DFT results

crystal & system & method & remark & result \\
\hline
clean NiAl(110) slab & Se atom (bonded to 2 H, and to Ni of the surface) of intact adsorbed H2Se, coverage 1.08 × 10¹⁴ cm⁻² & r2SCAN+rVV10 & at best metastable, as a reacted form is lower & internuclear distance of the selenium-hydrogen bond 1.48 Å; d(Se–Ni_surf) 2.41 Å; z − z(top heavy atom of the adsorbate-free surface) 2.4 Å \\
gaseous hydrogen selenide (H2Se) & Se atom (bonded to 2 H), isolated molecule & r2SCAN+rVV10 & - & internuclear distance of the selenium-hydrogen bond 1.46 Å \\